Q: What does r2SCAN give for a random solid solution of Mo₀.₇₅Sn₀.₂₅Ni₃ in Pmmn, no. 59?
A: The mixing energy is 13.7 meV atom⁻¹, the alloy interaction parameter is 0.293 eV per shared site, the crystallographic density Dx is 9.78 g/cm3 and the (V − V_Vegard)/V_Vegard is 0.0 %.